DFT results

- monoclinic GaAlO3: DFT-PBEsol mean electron effective mass 0.31 electron masses
- MoSSe [P-6m2]: PET-OMAD-S+D3(BJ) (machine-learned potential) volume 17 Å³ per atom
- ordered Sn0.5Ge0.5S0.5Se0.5 [No. 11], (001) plane strained biaxially by -0.5%: rev-vdW-DF2 computed band gap 0.5 eV
- ordered Hf0.5Ti0.5O2 [No. 113]: DFT-r2SCAN volume 11 Å³ per atom
- ZrO2 [P42/nmc], at 5 GPa: rigid-ion Morse (force field) (remark: doubtful: this method may have relaxed the cell to another structure than the given one) lowest optical phonon at the zone centre (negative if imaginary) 457.4 cm⁻¹
- ordered Ti0.5Zr0.5S2 [No. 156], under uniaxial strain of +1.5% in the [11-20] direction, other dimensions fixed: DFT-HSE06 computed band gap 1.0 eV
- BiAlO3 [No. 99]: DFT-PBE (remark: doubtful: it includes the strain energy of another functional's geometry) formation energy -1.9 eV per atom
- Sc2In3Al3N8 [Cmm2]: DFT-PBE hole mass (harmonic mean over directions) 0.820 m_e, shear modulus (Hill average) 60.49 GPa, Young's modulus (Hill average) 159.8 GPa, Poisson's ratio (Hill average) 0.321, longitudinal speed of sound in a polycrystal 6.902 km/s